compound & space group & system & method & remark & result \\
\hline
V7Ge & Pm-3 & - & LDA & - & density of states within about 0.2 eV of the Fermi level 0.938 states/eV per atom \\
CuCd$_{5}$ & P4/mmm, no. 123 & on the lattice of Au5Cu & PBEsol & - & density of states within about 0.2 eV of the Fermi level 0.298 states/eV per atom \\
ScPt2In & P63/mmc & - & WC & - & density of states within about 0.2 eV of the Fermi level 0.602 states/eV per atom \\
HfNb3N4 & Pmm2 & - & LDA & - & density of states within about 0.2 eV of the Fermi level 0.374 states/eV per atom \\
ZnSnBaSb$_{2}$ & Cmc2$_{1}$, no. 36 & at 1 GPa & AM05 & - & density of states within about 0.2 eV of the Fermi level 0.117 states/eV per atom \\
BaNiPF & P4/nmm & +0.8% biaxial strain in the (001) plane & HSE06 & - & density of states within about 0.2 eV of the Fermi level 0.284 states/eV per atom \\
Ni$_{2}$KSe$_{2}$ & I4/mmm, no. 139 & at 8 GPa & rev-vdW-DF2 & - & density of states within about 0.2 eV of the Fermi level 0.987 states/eV per atom \\
InPd$_{3}$ & Pm$\bar{3}$m, no. 221 & -0.8% uniaxial strain along [110] & LDA & - & density of states within about 0.2 eV of the Fermi level 0.849 states/eV per atom; mean Fermi velocity 3.425 10⁵ m/s \\
PdFeRe & P3m1, no. 156 & - & LDA & not the ground state; doubtful & density of states within about 0.2 eV of the Fermi level 0.970 states/eV per atom; mean Fermi velocity 3.817 10⁵ m/s \\
HfBe$_{5}$ & P6/mmm, no. 191 & - & optPBE-vdW & - & density of states within about 0.2 eV of the Fermi level 0.254 states/eV per atom; Drude plasma energy (mean over directions) 3.652 eV; Drude plasma energy (in the basal plane) 3.650 eV; Drude plasma energy (along c) 3.658 eV; resistivity times mean free path, ρλ (mean over directions) 18.34 10⁻¹⁶ Ω m²; resistivity times mean free path, ρλ (in the basal plane) 17.25 10⁻¹⁶ Ω m² \\
D022 TaNi3 & I4/mmm & - & OFR2 & - & density of states within about 0.2 eV of the Fermi level 0.375 states/eV per atom; mean Fermi velocity 4.372 10⁵ m/s \\
Ca2PtAu & P4/mmm & - & HSE06 & doubtful & density of states within about 0.2 eV of the Fermi level 0.331 states/eV per atom \\
Sc2CoAg & P4/mmm & - & HSE12s & - & density of states within about 0.2 eV of the Fermi level 0.450 states/eV per atom; spin polarisation near the Fermi level 29.81 %; shear modulus (Hill average) 46.96 GPa; Young's modulus (Hill average) 118.3 GPa; elastic constant C11 142.7 GPa; elastic constant C12 54.80 GPa \\
Mn$_{4}$PtCo$_{3}$ & Im$\bar{3}$m, no. 229 & - & r2SCAN+rVV10 & - & density of states within about 0.2 eV of the Fermi level 0.661 states/eV per atom; spin polarisation near the Fermi level 77.58 %; largest spin moment on one atom 3.334 μB \\
LiO$_{8}$ & C2, no. 5 & -1.6% biaxial strain in the (001) plane & AM05 & - & density of states within about 0.2 eV of the Fermi level 0.266 states/eV per atom \\
RbMoTeO6 & P312 & +1% uniaxial strain along [0001] & HSE06 & - & density of states within about 0.2 eV of the Fermi level 0.168 states/eV per atom \\